r2SCAN+rVV10 gives a freestanding Hf0.5Zr0.5O2 membrane with (010) faces and 6 cation layers, derived from the polar oIII polymorph (Pca2_1) (polarization along c, alternating Hf/Zr cation planes, biaxially strained by +1.5%, bare surfaces) (remark: not checked against measurements; it may have no barrier to the lower form; only metastable) a surface energy (mean of both faces, relative to the equally strained crystal) of 2.11 J/m², an E_rel (ref. bulk m-phase, P21/c, at zero strain) of 659.2 meV per cation, a relative energy (vs. this slab's lowest-energy structure found) of 4 meV per cation and a magnitude of the vacuum-level step across the film of 0.00 eV.
HSE06 on r2SCAN+rVV10 geometries predicts that a freestanding HfO2 membrane with (001) faces and 4 cation layers, derived from the polar oIII polymorph (Pca2_1) (polarization along c, 1 F⁻ adsorbed on the positive surface and 1 O replaced by F on the negative surface per 26 Å² cell) (remark: not checked against measurements) has a surface energy (mean of both faces, relative to the crystal and free HF and H2O at 0 K) of 1.06 J/m², an energy with respect to the bulk monoclinic (P21/c) phase and isolated HF and H2O molecules at 0 K of 505.1 meV per cation, a bulk energy difference ΔE, parent phase minus monoclinic (P21/c) phase of 72.4 meV per cation and a vacuum level on the side the polarization points toward minus that on the opposite side of -1.09 eV.
one-shot HSE06 on r2SCAN+rVV10 orbitals and geometries gives a free-standing (100) slab of nonpolar orthorhombic (Pbcn) ZrO2 with 6 cation layers (1 adsorbed H2O per face per 29 Å² surface unit cell, indices based on a 5.0 × 5.6 × 5.2 Å unit cell) (remark: the same calculation in r2SCAN+rVV10 missed its lab check; the Pbcn crystal isn't quite a minimum) a surface energy (mean of both faces, relative to the crystal and free H2O at 0 K) of 0.90 J/m² and an adsorption energy per H2O relative to the bare film (negative if favorable) of -2.120 eV.
one-shot HSE06 on r2SCAN+rVV10 orbitals and geometries gives a free-standing TiO2(100) thin film (rutile, P42/mnm, 5 cation layers) (pristine surface) (remark: not checked against measurements) a surface energy (mean of both faces) of 0.79 J/m².